Calculations on ordered CsCl₀.₅Br₀.₅ (P4/mmm, No. 123) with DFT-HSE06 yield a calculated Eg of 5.65 eV. Calculations on BaMgZn₂ (Amm2, No. 38) with DFT-r2SCAN yield a density of electronic states g(E) within roughly 0.2 eV on either side of the Fermi level of 0.613 states/eV per atom, an average band velocity magnitude at EF of 5.102 10⁵ m/s, a directionally averaged bare plasma frequency of 4.347 eV and a direction-averaged ρλ of 15.67 10⁻¹⁶ Ω m². Calculations on TiVC₂ (R-3m, No. 166) with DFT-r2SCAN yield a ρ(300 K) of 28.3 uOhm cm. With optPBE-vdW, we obtain for TaPt₅ (P2/m, No. 10) a density of electronic states g(E) within roughly 0.4 eV on either side of the Fermi level of 0.745 states/eV per atom. With DFT-r2SCAN, we obtain for ordered Zr₀.₅Ti₀.₅GeSb (P4mm, No. 99) a ρ(300 K) of 26.2 uOhm cm. Calculations on B2 TiCo (Pm-3m, No. 221) (ε_biax = +1% in the (110) plane) with DFT-r2SCAN yield a V/N of 13.5 Å^3/atom. Calculations on Be3Hg2ZnS6 (P3m1) (-3.6% biaxial strain in the (0001) plane, other dimensions held) with DFT-r2SCAN (remark: without LO-TO splitting) yield a top zone-centre optical mode of 680 cm⁻¹. Calculations on Sr₄GeS₅ (I4, No. 79) (at 2 GPa) with r2SCAN+rVV10 yield a V/N of 25.3 Å^3/atom. With DFT-r2SCAN, we obtain for Cd4Zn3Te7 (R3m) a minimum optical phonon frequency ω_min at the Γ point (imaginary modes negative) of 18.29 cm⁻¹, an average lattice thermal conductivity at room temperature of 3.862 W/mK, a 300 K lattice thermal conductivity (LTC) transverse to the c axis of 4.148 W/mK, a lattice thermal conductivity κL along c at room temperature of 3.290 W/mK and a lattice thermal conductivity (κxx + κyy + κzz)/3 at room temperature with one isotope per element of 3.929 W/mK. With DFT-PBEsol, we obtain for ZrInSn₂ (P4/mmm, No. 123) a calculated Eg of 0.00 eV. Calculations on Li₂Sr₂PBi (P-6m2, No. 187) with PET-OMat-S (machine-learned potential) yield a formation energy from the elements of -0.85 eV/atom. With DFT-r2SCAN, we obtain for Zn2PN3 (Cmc21) a minimum optical phonon frequency ω_min at the Γ point (imaginary modes negative) of 130.8 cm⁻¹, an average lattice thermal conductivity at room temperature of 28.57 W/mK and a lattice thermal conductivity (κxx + κyy + κzz)/3 at room temperature with one isotope per element of 29.95 W/mK.